TiS2(0001) [P-3m1]/CaMg2As2(0001) [P-3m1] / r²SCAN+rVV10 with HSE06 band edges / valence offset (film less substrate) -0.0992 eV / conduction offset (film less substrate) -1.33 eV
Si(111) [Fd-3m]/InGaO3(10-10) [P6_3/mmc], coincidence cell 3 / r²SCAN+rVV10 with HSE06 band edges / valence offset (film less substrate) 2.94 eV / conduction offset (film less substrate) 0.755 eV
Cu(111) [Fm-3m] on As2S3(010) [P2_1/c] / r²SCAN+rVV10 / shortest distance across 2.22 Å / interface dipole 0.121 eV
2D heterostructure GaS/WTeSe / HSE06 with r²SCAN's spin-orbit shift / calculated lower sheet's gap 1.49 eV / calculated upper sheet's gap 3.30 eV